Computed values

r2SCAN+rVV10 run on Ru(0001) surface with a 1/4 ML p(2×2) oxygen adlayer in hcp hollow sites, Cl atom (bonded to 3 Ru of the surface) of reacted SiMe2Cl2 (split into C2H6ClSi (on O and Ru) and Cl (on Ru)), coverage 0.99 per nm² (remark: other products may be lower) finished: shortest Cl(adsorbate)–Ru(surface) bond length = 2.45 angstrom, d_max(Cl–Ru) to the surface = 2.56 angstrom, height along the surface normal, measured from the adsorbate-free slab's topmost heavy atom = 0.8 angstrom